DFT results

formula  space group  case  functional  remark  result
diamond cubic Si  Fd-3m  Al on Si's site next to Al on Si's site, in its lowest form at each charge  r2SCAN meta-GGA  the pair may not be bound; one charge would lose its carrier to a band  (-1/-2) defect level above the top of the valence band 0.83 eV; linear pressure coefficient of ε(-1/-2) − E$_{VBM}$ -2 meV/GPa; pressure coefficient of E$_C$ − ε(-1/-2) -15 meV/GPa
α-quartz SiO$_2$  P3$_2$21  As on the O site, net spin moment: 1 μB for charge +2, 0 μB for charge +1, metastable defect configuration for charge +1  r2SCAN meta-GGA  it has rearranged away from the named sites; a lower electronic state was found; a lower state was found; this method missed its lab check  (+2/+1) defect level above the top of the valence band 2.41 eV; (+2/+1) defect level below the bottom of the conduction band 4.20 eV
2H-WS$_2$  P6$_3$/mmc  Sc on the W site  DD-RSH-CAM  less sure for a partly filled d or f shell; this method missed its lab check  (-1/-2) defect level above the top of the valence band 0.99 eV; (-1/-2) defect level below the bottom of the conduction band 0.63 eV
substitutional defect N_Se in an unsupported 2H-WSe$_2$ sheet one monolayer thick  -  -  HSE06 hybrid DFT  such values missed their lab check  (+1/0) defect level above the top of the valence band -0.20 eV; donor ionization energy (+1/0) 2.28 eV; (+1/0) charge transition level relative to the vacuum level -5.67 eV; acceptor ionization energy (0/-1) 0.83 eV; (0/-1) defect level below the bottom of the conduction band 1.25 eV; (0/-1) charge transition level relative to the vacuum level -4.65 eV